Calculated properties

Rh on Mo's site in free-standing monolayer 2H-MoTe2; dielectric-dependent range-separated hybrid r²SCAN (remark: a charge is only barely stable); lowest-energy charge state for a mid-gap Fermi level 0.00 e; highest thermodynamically stable charge state 2 e; q_min (stable charge states) -1 e
monoclinic HfO₂ (space group P2₁/c, No. 14), Br at the O position (BrO), O sublattice position coordinated by 3 Hf atoms, mean separation 2.08 Å, total spin magnetization 1 μB (charge state 0), 0 μB (charge state -1); DD-r²SCAN; transition level ε(0/-) measured from the VBM 6.08 eV; transition level ε(0/-) measured down from the CBM 0.50 eV
interstitial-type H defect near the boundary of non-crystalline HfO₂ on non-crystalline InGaZn₄O₇, on the a-HfO₂ side, 5.8 Å from interface 2, bonds: 1 O at charge +1, 2 Hf at charge -1; TASK (remark: one site in one model; shallow levels aren't counted; its depth differs with its charge); charge state stable throughout the band gap of amorphous InGaZn₄O₇ 1 e
amorphous In-Ga oxide (In:Ga = 3:1), In atom (bonded to 5 O at 2.07 to 2.18 Å), defect-free, quenched sample 3; HSE06 on r²SCAN geometries (remark: such values missed their lab check, which had only other elements; a learned potential made the glass); ¹¹⁵In nuclear quadrupole coupling constant (C_Q) -220 MHz
gas-phase reaction Ga(NMe2)3 + HF → GaF(NMe2)2 + HNMe2; CCSD(T)//PBE0-D3(BJ) (remark: not checked against measurements; the reactants first form a complex; the barrier from the reactants' complex may be much higher); single-step enthalpy of the transition state relative to separated reactants at 298 K -39.1 kJ mol⁻¹
clean (0001) surface of ruthenium, C atom (in C4H10NSi; bonded to 3 H and C) of reacted SiH3(NEt2) (split into C4H10NSi (on Ru) and 3 × H (on Ru)), adsorption density 0.99 nm⁻²; RPBE ΔSCF on r²SCAN+rVV10 geometries (remark: not checked against measurements; other products may be lower; the hole is probably overscreened in this small cell; a charge-transfer final state, so the main line may lie higher); core-level C 1s binding-energy shift (relative to C bonded to 3 H and C in gaseous SiH3(NEt2), after adding the adsorbate-free surface's work function) -0.45 eV
adsorbate-free CoSi₂(111) cut to expose an intact Si-Co-Si sandwich layer, O atom (bonded to C and Al, and to Si of the surface) of intact adsorbed AlMe2(OiPr), adsorption density 0.91 nm⁻²; r²SCAN+rVV10 (remark: at best metastable, as a reacted form is lower); length of the O–C bond 1.48 Å; length of the O–Al bond 1.91 Å; adsorbate–surface O–Si bond length 1.73 Å; vertical position with respect to the top non-H surface atom prior to adsorption 1.7 Å
amorphous InGaZnO_x (In/Ga/Zn molar ratio 5/1/6), O atom (neighbours Zn at 1.92 Å (which has 4 O), Zn at 1.94 Å (4 O), In at 2.20 Å (4 O), In at 2.30 Å (6 O); 2.79 Å from the defect) at an O vacancy (charge +1; the missing O was bonded to 1 In, 1 Ga and 2 Zn; nearest metals Ga at 1.9 Å, In at 2.0 Å, Zn at 2.0 Å, Zn at 2.8 Å and Zn at 2.9 Å); LAK on r²SCAN geometries (remark: a learned potential made the glass; it may ionize in a larger cell; this form is never the stable one in HSE06); s contribution to the local spin moment in the PAW sphere 0.004 electrons; p spin population ρ_p inside the atom's PAW sphere 0.043 electrons
Hf (space group P6₃/mmc, No. 194), vacancy-mediated migration of Co, substituting for Hf, as a complex with a vacant Hf site; r²SCAN; Co magnetic moment in the lowest-energy configuration 1.65 Bohr magnetons; defect relaxation volume in the ground state -17.5 Å3; closest Co-Hf contact in the lowest-energy structure 2.74 Å
freestanding (011)-oriented ZrO₂ thin film 8 cation layers thick, cut from the ferroelectric orthorhombic Pca2_1 phase, polar along c, each face with 1 NH in place of 1 O per 38 Å² surface cell, polarity labels refer to the as-cut slab; PBEsol on r²SCAN+rVV10 geometries (remark: not checked against measurements; the film left that phase as it relaxed, and what it became depends on the search); slab excess energy over the bulk crystal and isolated NH₃ and H₂O at 0 K, divided by the combined area of both faces 1.669 J/m2; E − E_ref (ref.: bulk monoclinic P21/c with isolated NH₃ and H₂O at 0 K) 545.1 meV per cation
amorphous In-Ga-Zn oxide (In:Ga:Zn = 1:1:2), O atom (neighbours Ga at 1.81 Å (which has 4 O), Zn at 1.93 Å (5 O), Zn at 2.00 Å (4 O)), defect-free, quenched sample 3, 1 eV broadening, energy scale calibrated to ZnO's measured peak; LAK with a full core hole on r²SCAN geometries (remark: not checked against measurements; a learned potential made the glass); X-ray absorption cross-section σ at O K-edge peak 1 of 2 1.16 Mb; O K-edge absorption cross section at the 2nd of 2 peaks 0.59 Mb
InGaZnO₄ (amorphous, low density, 4.75 g/cm³), Zn atom (bonded to 4 O; 3.88 Å from the defect) at interstitial H (charge +1; as a hydroxyl; nearest metals In at 2.6 Å, In at 2.6 Å, In at 3.0 Å, Ga at 3.0 Å and Zn at 3.3 Å); HSE06 on r²SCAN geometries (remark: such values missed their lab check; a learned potential made the glass); ⁶⁷Zn quadrupole coupling constant (C_Q) -28.1 MHz
ScAl (space group Pm-3m), Sc on Al's site; PBEsol + defect scattering theory (remark: not checked against measurements; may not be converged with the cell's size; it's magnetic in only some functionals); residual resistivity per atomic percent in the dilute limit 20.5 μΩ cm per at.%
gas-phase dissociative electron attachment e⁻ + Ru(CO)3(NMe3) → Ru(CO)3⁻ + NMe3; r²SCAN-D4//ωB97X-D3(BJ) (remark: not checked against measurements); reaction threshold energy from thermochemistry at 0 K -0.35 eV
charge-compensated Al/Ti co-doped polar orthorhombic ZrO₂ (Pca2_1) with Al on 12.5% and Ti on 6.25% of cation sites and vacancies on 3.12% of O sites, fully relaxed, single Zr₂₆Al₄Ti₂O₆₂ SQS; r²SCAN+rVV10; mean Born dynamical charge of Al 3.35 e; mean Born dynamical charge of Zr 5.28 e; mean Born dynamical charge of Ti 5.14 e; mean Born dynamical charge of O -2.60 e
amorphous TiO2 with 4.1 OH per nm², reaction [C2H5O]* + Hf(NMe2)4 → NMe2* + [C2H5O]Hf(NMe2)3 (Hf(NMe2)4 = tetrakis(dimethylamido)hafnium) at a full inhibitor layer of ethanol (bound by EtOH + OH* → C2H5O* + H2O; 4.1 per nm²), 1.46 nm² cell, gas at 10 Pa; transition-state theory on r²SCAN+rVV10 (remark: not checked against measurements; no saddle was found; one patch of a glass that a learned potential made; the products lie above the transition state; with estimated vibrations); log10 γ (γ = reaction probability per collision) at 250 °C -0.3
Rh(111) with W in a quarter of its top layer; RPBE (remark: the added element's arrangement is assumed); electron work function 5.0 eV
Mo/o-Hf₀.₅Zr₀.₅O₂/Mo stack in short circuit ((001)-oriented Pca2_1 film, (110)-oriented metal), 8 cation planes thick, ordered alloy, bcc Mo strained to fit the film, abrupt single-domain model, polarization counted from cubic fluorite, polarized from bottom to top, with one O vacancy between cation planes 2 and 3 from the bottom, on a site that is threefold in the bulk, one per 79 Å², neutral cell, planes counted from the interface that the polarization points away from; r²SCAN+rVV10 (remark: not checked against measurements); defect-induced Δ(E_band − E_F) in cation plane 7 -0.11 eV; defect-induced Δ(E_band − E_F) in cation plane 8 -0.02 eV
gaseous SiBr(NMe2)3, name: bromotris(dimethylamino)silane; r²SCAN-D4//ωB97X-D3(BJ) (remark: not checked against measurements; the ion is at best metastable); negative-ion vertical detachment energy 1.73 eV
hydroxylated α-cristobalite SiO₂(101) (single silanols, 4.9 OH/nm²), band of the Si-O stretch of OH bonded to Si (mixed with the bend of OH bonded to Si; motion of the slab's own bonds; the lower in wavenumber of 2 such; one mode per cell) at the reacting site after the step O-H* + MoOCl4 → O-MoOCl3* + HCl, 1.6 nm² per periodic cell; rev-vdW-DF2 (remark: such values missed their lab check in r2SCAN+rVV10; the product may have lower forms; less sure, as it couples to atoms that were held); harm. freq. 849 cm^-1
gas-phase ion-pair formation e⁻ + Mg(OH)(OtBu) → Mg(OtBu)⁺ (rearranged) + OH⁻ + e⁻; B2GP-PLYP-D3(BJ)//ωB97X-D3(BJ) (remark: not checked against measurements); reaction threshold energy from thermochemistry at 0 K 9.98 eV
decomposition of surface-bound N₂ to 2 surface-bound nitrogen atoms on the Mo(111) facet; RPBE//rev-vdW-DF2 (remark: not checked against measurements); energy of reaction with all species adsorbed separately -1.71 eV
wurtzite GaN, O-vacancy pair (ON–VN), lowest-energy configuration for each charge state; r²SCAN (remark: the pair may not be bound; not checked against measurements); V_rel (q = +2, E_F = VBM) 0.8 Å3; trace of the relaxation volume tensor for q = +2, E_F at the CBM 12.3 Å3; change in formation energy per unit tensile biaxial strain in the (001) plane for charge state +2 with the Fermi level at the valence band maximum -74 meV/%; rate of change of the formation energy with uniaxial-stress tensile strain along [100], q = +2, Fermi energy at the valence band edge, lowest value over orientations -34 meV/%; maximum strain derivative of the defect formation energy over orientations, uniaxial tension along [100], charge state +2, Fermi level at the VBM -10 meV/%
perovskite SrTiO3 with 6 La for Sr and 6 Al for Ti in 8 formula units, one quasi-random cell, stress-free; PBEsol (remark: not checked against measurements); formation energy relative to 0.25 perovskite SrTiO₃ + 0.75 perovskite LaAlO₃ 38.2 meV per formula unit